Calculated properties

Q: What does band alignment (HSE06, as a correction to r2SCAN+rVV10) give for a (100) slab of Mo2NbCuS6 (Pnma) (against: TiO2)?
A: The HSE06 electron injection barrier from rutile TiO2 at the most stable facet is 1.37 eV, the HSE06 valence band offset Ev(rutile TiO2) − Ev(material) is -3.77 eV and the limiting carrier injection barrier from rutile TiO2 (HSE06) is -3.77 eV.

Task: estimate the DFT-r2SCAN result for In3Ni (Cmcm).
Answer: magnetic moment per atom 0.00 Bohr magnetons per atom

Q: What does r2SCAN+rVV10 give for Al6ZnAu2Ti3 (P4/mmm)?
A: The theoretical density is 6.86 g/cm³, the energy relative to the most stable decomposition products is 3 meV per atom, the cohesive energy is 4.37 eV per atom and the DOS(EF) is 0.42 per eV per atom.

Task: estimate the r2SCAN+rVV10 result for ZrLu2CaS6 (C2/m).
Answer: shear modulus μ 33 GPa and Young's modulus 80 GPa

Task: estimate the DFT-r2SCAN result for PdIrNi6 (Fm-3m).
Answer: theoretical density 11.51 g/cm³, energy relative to the most stable decomposition products 33 meV per atom, cohesive energy 4.87 eV per atom and DOS(EF) 1.14 per eV per atom

Q: What does DFT-HSE06 give for Ti2CaBaO6 (R3)?
A: The ΔEf is -3.21 eV per atom.

Task: estimate the DFT-r2SCAN result for a (100) slab of Bi8Pb4Ni4Rb (P2_1) (spin polarisation off).
Answer: E_vac − EF 3.65 eV

Task: estimate the DFT-r2SCAN result for Cr2K2AsS3 (R-3m).
Answer: compression modulus 55 GPa

Task: estimate the r2SCAN+rVV10 result for the (114) surface of Mg2SnSiAs4 (I-4).
Answer: surface energy γ 0.84 J m-2

Task: estimate the DFT-r2SCAN result for VCr2C2H (P-3m1).
Answer: max. atomic moment 1.81 Bohr magnetons, μ_0M_s 0.00 T, Fermi-level spin polarization magnitude 0.00 % and energy advantage of parallel spin alignment over the best alternative arrangement -99 meV per magnetic atom

Task: estimate the DFT-HSE06 result for Zr3GeO8 (I-42m).
Answer: calculated smallest direct band-gap energy Eg,dir 5.93 eV and calculated Eg (with SOC) 5.72 eV

Q: What does the study of adsorption in HSE06+D4 (starting from r2SCAN+rVV10's structures) give for the (100) surface of Cs3RbPtTe (Pmn21) (slab: large)?
A: The E_ads(H) from HSE06+D4 is -0.33 eV.

Task: estimate the DFT-r2SCAN result for Co6FeMn (Amm2).
Answer: magnetic moment per atom 2.21 Bohr magnetons per atom

Task: estimate the r2SCAN+rVV10 result for a (02-21) slab of CaH3IO6 (R3).
Answer: surface energy γ 0.62 J m-2

Task: estimate the r2SCAN+rVV10 result for (N2O)(CF4)2(PF5)5 (Cm).
Answer: calculated VBM–CBM gap 7.07 eV

Q: What does DFT-r2SCAN give for In5OsB6O18 (P-1)?
A: The theoretical density is 6.00 g/cm³, the energy relative to the most stable decomposition products is 50 meV per atom and the cohesive energy is 5.76 eV per atom.